Calculated properties

formula & space group & functional & result \\
\hline
KBa2SrTi2Ta2O12 & R-3m & r2SCAN meta-GGA & spin polarisation of the current, negative for the minority spin 0.00 %; lowest plasma frequency of any direction 0.34 eV; highest plasma frequency of any direction 2.12 eV; resistivity times mean free path 59.8 10⁻¹⁶ Ω m²; resistivity times mean free path, along the best axis 40.5 10⁻¹⁶ Ω m²; root-mean-square Fermi velocity 3.63 10⁵ m/s \\
tetragonal BiSnSe$_{2}$ & P4/mmm, #123 & r2SCAN+rVV10 & spin polarisation of the current, negative for the minority spin 0.00 %; root-mean-square Fermi velocity 7.35 10⁵ m/s; lowest plasma frequency of any direction 5.28 eV; resistivity times mean free path 14.0 10⁻¹⁶ Ω m²; resistivity times mean free path, along the best axis 13.1 10⁻¹⁶ Ω m²; resistivity times mean free path, along the worst axis 14.4 10⁻¹⁶ Ω m² \\
tetragonal thallium monoselenide & I4/mmm, #139 & r2SCAN meta-GGA & spin polarisation of the current, negative for the minority spin 0.00 %; lowest plasma frequency of any direction 2.88 eV; highest plasma frequency of any direction 7.21 eV; resistivity times mean free path 13.8 10⁻¹⁶ Ω m²; resistivity times mean free path, along the best axis 10.0 10⁻¹⁶ Ω m²; resistivity times mean free path, along the worst axis 58.8 10⁻¹⁶ Ω m² \\
tetragonal TbOs$_{4}$B$_{4}$ & P4$_{2}$/n, #86 & r2SCAN+rVV10 & spin polarisation of the current, negative for the minority spin 0.00 %; root-mean-square Fermi velocity 1.58 10⁵ m/s; lowest plasma frequency of any direction 1.92 eV; resistivity times mean free path 20.5 10⁻¹⁶ Ω m²; resistivity times mean free path, along the best axis 20.0 10⁻¹⁶ Ω m²; resistivity times mean free path, along the worst axis 21.6 10⁻¹⁶ Ω m² \\